Task: estimate the DSH result for tetragonal Cd1 Mg2 Se4 Zn1 (space group No. 115).
Answer: calculated minimum direct band gap 3.338 eV

Task: estimate the DFT (LDA) result for cubic Ga1 Ge1 Mo6 (space group No. 200).
Answer: density of states N(E) averaged over approximately E<sub>F</sub> ± 0.4 eV 0.449 states/eV per atom and formation energy referenced to the Pm-3n phases of Mo<sub>3</sub>Ge and Mo<sub>3</sub>Ga -7.357 meV per atom

Q: What does DFT-PBEsol give for IrAgSn4 (space group P4/mmm) (remark: without LO-TO splitting)?
A: The highest Γ-point phonon frequency is 162 cm-1.

Q: What does DFT-HSE06 give for high-temperature tetragonal NbPO<sub>5</sub> (ε<sub>biax</sub> = -0.8% in the (100) plane)?
A: The calculated minimum direct band gap is 5.313 eV, the strain energy E<sub>s</sub> is 1.107 meV per atom and the direction-averaged in-plane stress σ<sub>ip</sub> (positive for tension) is -1.847 GPa.

Q: What does DFT-r2SCAN give for cubic Hf1 Nb2 O7 (space group No. 205) (under an applied pressure of 2 GPa)?
A: The low-frequency dielectric constant is 10.3.

Q: What does DFT (LDA) give for tetragonal Mo2 Ta1 W1 (space group No. 123)?
A: The volume per atom is 15.6 Å^3/atom.

Task: estimate the WC result for ScV2Al4 (space group I4/mmm).
Answer: density of states N(E) averaged over approximately E<sub>F</sub> ± 0.2 eV 0.519 states/eV per atom

Q: What does DFT-PBEsol give for cubic As1 Ge1 V6 (space group No. 200)?
A: The bulk elastic modulus is 207 GPa.

Task: estimate the DFT-PBEsol result for tetragonal Ca1 O4 W1 (space group No. 141).
Answer: heat of formation -2.65 eV per atom
Experimentally, Ca1 O4 W1 (I41/a) has a formation enthalpy of -2.8 eV/atom (298 K).

Task: estimate the MACE-MPA-0 (machine-learned potential) result for orthorhombic Ag1 O2 Sr1 (space group No. 65).
Answer: bulk elastic modulus 79 GPa

Q: What does MS0 give for tetragonal Cs1 Cu1 I2 (space group No. 129)?
A: The heat of formation is -0.91 eV per atom.

Task: estimate the DFT-HSE06 result for trigonal Al1 B1 In1 Sb3 (space group No. 156).
Answer: calculated electronic band gap 0.00 eV

Q: What does DFT-HSE06 give for triclinic Hf2 Nb3 S12 V3 (space group No. 1)?
A: The calculated electronic band gap is 1.35 eV.

Task: estimate the DFT-r2SCAN result for tetragonal Al1 Cu1 Hg2 S4 (space group No. 121).
Answer: m<sub>h</sub>* (harmonic average over directions) 3.481 m₀

Task: estimate the DFT (LDA) result for NbIrZn (space group Cmcm).
Answer: volume per atom 15.2 Å^3/atom

Q: What does mBEEF give for tetragonal Cd1 Mg1 S4 Zn2 (space group No. 111)?
A: The volume per atom is 21.8 Å^3/atom.